First-principles data

[r2SCAN meta-GGA] BiRu2O6 (bismuth ruthenium oxide) (space group P-31m): electron effective mass m* = 1.60 m_0
[r2SCAN+rVV10 shifted to the HSE06 gap] ZnC2S2O6F6 (space group R-3): refractive index perpendicular to the c axis at 589 nm = 1.56, refractive index along the c axis at 589 nm = 1.51